{"compound": "Cs2SH2Br4", "space_group": "I4/mmm", "method": "r²SCAN", "remark": "doubtful: two programs disagree under PBEsol", "harmonic mean of the directional hole effective masses [m_e]": 2.554}
{"compound": "FeRhMnHf", "space_group": "P4/nmm", "method": "GGA-PBEsol", "calculated band-gap energy [eV]": 0.00}
{"compound": "Mo3IrN", "space_group": "Pm-3m", "system": "on the lattice of Cr3IrN", "method": "HSE12s", "calculated band-gap energy [eV]": 0.00}
{"compound": "PtTi3S8", "space_group": "R-3m", "system": "(0001)-plane biaxial strain: +4.5%", "method": "rev-vdW-DF2", "energy relative to the unstrained structure [meV/atom]": 29.66, "average in-plane normal stress (+ tensile, − compressive) [GPa]": 5.346}
{"compound": "GaCoInF6", "space_group": "C2", "method": "PET-OMat-S (machine-learned potential)", "volume [Å³ per atom]": 16.7}
{"compound": "In3PSb2", "space_group": "P4/mmm", "method": "OFR2", "remark": "doubtful: it includes the strain energy of another functional's geometry", "formation energy from the elements [eV atom⁻¹]": 0.17}
{"compound": "MnYCsCl6", "space_group": "P-31c", "method": "BEEF-vdW", "magnetic moment [μB/atom]": 0.56}
{"compound": "KRbSe2O8F2", "space_group": "P1", "system": "-1% biaxial strain in the (010) plane", "method": "optB88-vdW", "calculated band-gap energy [eV]": 2.88}
{"compound": "In2Au4BiSb", "space_group": "Amm2", "system": "+0.8% uniaxial strain along [010]", "method": "PET-OMAD-S (machine-learned potential)", "volume [Å³ per atom]": 21.7}
{"compound": "BiAs2InSe2Te4", "space_group": "Pm", "system": "(001)-plane biaxial strain: +1.5%", "method": "r²SCAN+rVV10", "energy relative to the unstrained structure [meV/atom]": 2.857, "average in-plane normal stress (+ tensile, − compressive) [GPa]": 1.027}
{"compound": "AlCrF6", "space_group": "P4/mmm", "system": "ordering with P4/mmm symmetry, 33% of pairs unlike", "method": "r²SCAN+rVV10", "largest local magnetic moment (spin contribution) [μB]": 2.494, "relative energy E_rel (reference: Fm-3m ordering) [meV/atom]": 22.52}
{"compound": "Ir2FeCd", "space_group": "Fm-3m", "method": "PET-OMat-S (machine-learned potential)", "v_L (polycrystal) [km/s]": 4.260, "transverse elastic wave velocity in the polycrystal [km/s]": 1.925, "Debye temperature from elastic constants [K]": 260.2}